| Compound | Case | Theory | Remark | Segregation energy relative to the same defect in bulk NiSi (negative = favourable) [eV] |
|---|---|---|---|---|
| diffusion of the Ni vacancy along the coincidence interface of Pnma NiSi(010) with Ta-terminated WC-type TaN(0001) | 5:19 supercell match, relative rotation 7.4°, with the strain (3.5% and -3%) applied to TaN | RPBE | the same calculation in r2SCAN missed its lab check; an idealized interface | -0.95 |
| diffusion of the pair of substitutional Cl and a vacancy on Si sites along the (011) twin boundary in MnP-type NiSi | - | PBEsol | not checked against measurements | -0.40 |